DFT results

rhombohedral barium titanate (space group No. 160), Sb dopant on a Ti site by DFT-HSE06 (remark: this method missed its lab check on levels) => zero phonon line (hole capture at charge 0) 3.49 eV, relaxation energy (hole capture at charge 0) 0.94 eV, mean phonon energy (hole capture at charge 0) 80 meV, lower bound on the Huang Rhys factor (hole capture at charge 0) 11.7, classical barrier to nonradiative capture (hole capture at charge 0) 1.75 eV, emission peak if radiative (hole capture at charge 0) 2.56 eV
ordered Hf0.5Zr0.5O2 (space group No. 2), Cr at an interstitial site, chemically ordered alloy by DD-RSH-CAM (remark: a lower state may be missing; this method missed its lab check on levels) => zero phonon line (electron capture at charge +3) 3.79 eV, relaxation energy (electron capture at charge +3) 1.71 eV, mean phonon energy (electron capture at charge +3) 61 meV, lower bound on the Huang Rhys factor (electron capture at charge +3) 28.3, classical barrier to nonradiative capture (electron capture at charge +3) 0.63 eV, emission peak if radiative (electron capture at charge +3) 2.08 eV
ordered PbZr0.5Ti0.5O3 (space group No. 160), Ag dopant on a Ti site by DD-RSH-CAM => zero phonon line (electron capture at charge -2) 3.00 eV, relaxation energy (electron capture at charge -2) 1.50 eV, mean phonon energy (electron capture at charge -2) 57 meV, classical barrier to nonradiative capture (electron capture at charge -2) 0.38 eV, emission peak if radiative (electron capture at charge -2) 1.51 eV, emission width at 300 K (electron capture at charge -2) 0.77 eV
ordered Mg0.5Zn0.5O (space group No. 26), P at an interstitial site, chemically ordered alloy by r2SCAN with HSE06 band edges (remark: a lower state may be missing) => zero phonon line (hole capture at charge +1) 2.40 eV, relaxation energy (hole capture at charge +1) 1.19 eV, emission width at 300 K (hole capture at charge +1) 0.70 eV